Calculated properties

Ba2MnZn2As2O2 in I4/mmm, +1% biaxial strain parallel to (001), zero out-of-plane strain
functional: DFT (PBEsol)
remark: without LO-TO splitting
maximum zone-center phonon frequency (no LO-TO splitting): 360 cm^-1

Ba2AuBi in Fm-3m
functional: rSCAN
calculated bandgap: 0.66 eV